First-principles data

We ran DFT-r2SCAN on InPt6Ti [P4/mmm] (remark: metallic, and in good metals electrons carry most of the heat) and found that its Wiedemann–Franz electronic thermal conductivity at 300 K is 27 W/(m·K), its bulk/shear modulus ratio is 2.72, its longitudinal wave velocity is 4.44 km s⁻¹, its S-wave velocity VS is 2.20 km s⁻¹, its vm is 2.47 km s⁻¹, its Debye temp. is 295 K and its κ_min is 0.79 W/(m·K). We ran DFT-r2SCAN on Sc3Ni2Pd [P4/mmm] (remark: metallic, and in good metals electrons carry most of the heat) and found that its Wiedemann–Franz electronic thermal conductivity at 300 K is 69 W/(m·K), its bulk/shear modulus ratio is 2.51, its longitudinal wave velocity is 5.46 km s⁻¹, its S-wave velocity VS is 2.79 km s⁻¹, its vm is 3.12 km s⁻¹, its Debye temp. is 366 K and its κ_min is 0.95 W/(m·K). When Sn2Rh3Y [P6mm] is calculated with DFT-r2SCAN (remark: metallic, and in good metals electrons carry most of the heat), the κe at 300 K (Wiedemann–Franz, PBEsol) is 74 W/(m·K), the bulk/shear modulus ratio is 1.92, the longitudinal wave velocity is 5.03 km s⁻¹, the S-wave velocity VS is 2.79 km s⁻¹, the vm is 3.10 km s⁻¹, the Debye temp. is 343 K and the κ_min is 0.81 W/(m·K). When Cu4PtSr [P-6m2] is calculated with DFT-r2SCAN (remark: metallic, and in good metals electrons carry most of the heat), the Wiedemann–Franz electronic thermal conductivity at 300 K is 74 W/(m·K), the bulk/shear modulus ratio is 2.55, the longitudinal wave velocity is 4.27 km s⁻¹, the S-wave velocity VS is 2.17 km s⁻¹, the vm is 2.43 km s⁻¹, the Debye temp. is 286 K and the κ_min is 0.75 W/(m·K).